DFT results

- (110)-oriented MgMnBi<sub>2</sub>S<sub>4</sub>Br<sub>2</sub> surface [C2/m], 11.1 Å film: r2SCAN+rVV10 (remark: not the ground state) net moment 0.50 μB per atom
- 16H polytype of CdI<sub>2</sub> [P6<sub>3</sub>mc], sheet, 1 layer: HLE16 electron affinity 4.74 eV
- (101)-oriented scheelite YNbO<sub>4</sub> surface, 14.0 Å film: PBEsol ionization potential 5.50 eV
- (11-20)-oriented Y<sub>3</sub>Zn<sub>2</sub>Ga surface [P-3m1], 10.0 Å film: PBEsol surface energy 1.20 J/m²
- Ga<sub>3</sub>N<sub>2</sub>P [Imm2]: HSE06 theoretical widest gap near the Fermi level 1.037 eV, theoretical gap between filled and empty levels 1.037 eV
- MgAl<sub>2</sub>Se<sub>4</sub> [P-42m], Se-site P, 1 in 16: HSE06 theoretical widest gap near the Fermi level 1.750 eV, theoretical gap between filled and empty levels 1.750 eV, net spin moment of the cell 1 μB, largest spin moment on one atom 0.466 μB
- Al<sub>4</sub>PAs<sub>3</sub> [Pmn2<sub>1</sub>], neutral P-on-Al antisite defect (site 2 of 4), 32-atom cell: HSE06 theoretical widest gap near the Fermi level 0.686 eV, theoretical gap between filled and empty levels 0.329 eV
- CaMnIrGe2 [I-4m2], (100) surface, 8.0 Å film: HSE06 (remark: doubtful: it includes the strain energy of another functional's geometry) surface energy 1.22 J/m²
- Ca<sub>2</sub>Pd<sub>3</sub>AuSi<sub>4</sub> [P-4m2], neutral vacancy on the Pd sublattice (site 3 of 3), 40-atom cell, from the pure elements: vdW-DF3-opt1 (remark: doubtful: it includes the strain energy of another functional's geometry) defect formation energy 1.78 eV
- Nb<sub>12</sub>InSb<sub>3</sub> [Pmmm], neutral In-on-Nb antisite defect (site 5 of 5), 32-atom cell: r2SCAN mean outward shift of the defect site's first shell of neighbours 0.043 Å, largest shift of a host atom 0.124 Å
- 6H-PbI<sub>2</sub>: LDA (remark: doubtful: it includes the strain energy of another functional's geometry) energy of formation -0.94 eV per atom [expt.: PbI2 (trigonal, P-3m1): formation enthalpy -175.5 kJ/mol (298 K)]
- Sr<sub>2</sub>PdIn<sub>2</sub>, (001) film, about 11 Å thick (on the ordered crystal's own axes), with Sn for the outermost In: vdW-DF-cx density of states within about 0.2 eV of the Fermi level 0.537 states/eV per atom
- (100)-oriented KNa<sub>2</sub>VO<sub>4</sub> surface [I-42m], 5.7 Å film: HSE06 surface energy 0.41 J/m²
- (110)-oriented CuInSn<sub>2</sub> surface [P4/mmm], 11.3 Å film: vdW-DF3-opt1 density of states within about 0.2 eV of the Fermi level 0.504 states/eV per atom
- (110)-oriented Ca<sub>3</sub>SnSe<sub>4</sub> surface [P4/mmm], 11.8 Å film: HSE03 electron affinity 2.54 eV
- Sc<sub>5</sub>Bi<sub>4</sub>Te [I4/m], neutral vacancy on the Sc sublattice (next to 5 Bi and 1 Te), 30-atom cell, from the pure elements: N12 (remark: doubtful: it includes the strain energy of another functional's geometry) defect formation energy 1.80 eV